First-principles data

C1 Co1 Zr1 (P-62m) by HSE06 (remark: doubtful: it includes the strain energy of another functional's geometry) -> formation energy -0.40 eV atom⁻¹
S1 Se1 Te1 Zn3 (Pm), Bi on the Te site (site 1 of 2), substitution level 1/4 by PBEsol+D3(BJ) (remark: doubtful: it includes the strain energy of another functional's geometry) -> substitutional energy 1.88 eV
O2 Se1 Sr4 Te1 (Amm2) by HSE06 -> ρ 4.513 g/cc, mean NN distance 2.629 Å, cell parameter a 7.148 Å, unit cell dimension b 4.196 Å, cell length c 14.45 Å, mean bond length at the Te site for 17-fold coordination 3.792 Å
CdHgZnSe3 (Cm), (010) surface, 4.2 Å film by r2SCAN+SOC (remark: doubtful: it includes the strain energy of another functional's geometry) -> surface energy γ 0.25 J m-2
Cl1 O3 Se1 Sm1 (Pnma) by HLE17 -> max. atomic spin moment m<sub>s</sub> 5.100 μB
Pd1 W2 (P4/nmm) by PET-OMat-S (machine-learned potential) -> G<sub>H</sub> 81.91 GPa, Hill Young's modulus E<sub>H</sub> 221.6 GPa, C<sub>11</sub> 331.4 GPa, C<sub>12</sub> 241.4 GPa, C<sub>13</sub> 191.9 GPa, C<sub>33</sub> 341.0 GPa
Ag2 Cd1 S3 Se1 Sn1 (Cm) by PBEsol -> reflectance at 589 nm 24.81 %, refractive index at 589 nm 2.738, imaginary part of the refractive index at 589 nm 0.771, refractive index at 193 nm 2.127, imaginary part of the refractive index at 193 nm 1.817
Al3 As5 Ga3 Sb1 (Pm) by LAK -> calculated widest band gap in the vicinity of the Fermi level 1.109 eV, calculated E<sub>gap</sub> (HOMO-LUMO) 1.109 eV
Cu1 K1 O2 (Cmcm) by HSEsol -> calculated band-gap energy 2.94 eV
Cu4 Ge1 S8 Ti1 Zn2 (Pm) by r2SCAN -> volume 18.7 Å^3/atom
Au1 Pd2 Zr1 (I4/mmm), Ag on the Pd site, substitution level 1/16 by r2SCAN -> cell parameter a 4.055 Å, cell length c 8.172 Å, average nearest-neighbor distance at the 12-coordinate dopant site 2.892 Å, volumetric strain based on volume per atom 0.478 %
Ag5 Cu4(010) surface (Fmmm), film thickness 6.1 Å by optPBE-vdW (remark: doubtful: it includes the strain energy of another functional's geometry) -> surface energy γ 1.11 J m-2